Simulation summary

crystal, symmetry, case, functional, remark, highest optical phonon frequency at Γ [cm⁻¹]
NaPb2GaO4, I-42m, -, DFT-PBEsol, without LO-TO splitting, 582
cubic Hg4P6N12S, I-43m, -, PET-OMat-S (machine-learned potential), without LO-TO splitting, 1109
ZrMoSi, I4/mmm, -, PET-OMat-S (machine-learned potential), without LO-TO splitting, 356
PdCu4In3, P3m1, -, PET-OMat-S (machine-learned potential), without LO-TO splitting, 219
tetragonal Ti2Ni4SnGa, P4/mmm, -, DFT-HSE06, without LO-TO splitting, 274
rhombohedral Zn5Hg2Se7, R3m, -, Stillinger-Weber (force field), without LO-TO splitting, 329
orthorhombic W5Ni, Cmmm, -, SevenNet-l3i5 (machine-learned potential), without LO-TO splitting, 194
monoclinic C7H5F2NO, P2_1, -, rVV10, without LO-TO splitting, 3196
Y6Ga2N, Fm-3m, -, DFT-HSE06, without LO-TO splitting, 418
triclinic La4Al3InO12, P-1, -, MACE-MPA-0 (machine-learned potential), without LO-TO splitting, 693
triclinic C10H8Br2Cl2N2Pd, P-1, -, HSE06+D3(BJ), without LO-TO splitting, 3245
Ca2RuAu3O6, C2/m, -, MACE-MPA-0 (machine-learned potential), without LO-TO splitting, 535
hexagonal Cu6In2SnSb, P-6m2, -, PET-OMat-S (machine-learned potential), without LO-TO splitting, 217
monoclinic Ge3PbC4, Pm, -, GFN1-xTB (tight binding), without LO-TO splitting, 1148
tetragonal Pb2Ti2O5, P4/mmm, -, DFT-HSE06, without LO-TO splitting, 521
monoclinic Ti3Nb2Mo2, C2/m, -, MACE-MPA-0 (machine-learned potential), without LO-TO splitting, 238
triclinic NaC9H7O7, P-1, uniaxial [001] strain of -1%, DFT-r2SCAN, without LO-TO splitting, 3606
NaHgS, C2/m, -, DFT-PBEsol, without LO-TO splitting, 333
hexagonal RbBeAs, P6_3/mmc, -, DFT-PBEsol, without LO-TO splitting, 531
tetragonal VAu5As, P4/mmm, -, DFT-PBEsol, not the ground state; without LO-TO splitting, 190
cubic Ir7Ag, Fm-3m, -, DFT-PBEsol, without LO-TO splitting, 235
RuZn, Pm-3m, -, SevenNet-l3i5 (machine-learned potential), without LO-TO splitting, 171
monoclinic Sr2Cu6Sn, C2/m, -, PET-OMat-S (machine-learned potential), without LO-TO splitting, 198
cubic Na6PO5Br, F-43m, -, DFT-PBEsol, without LO-TO splitting, 971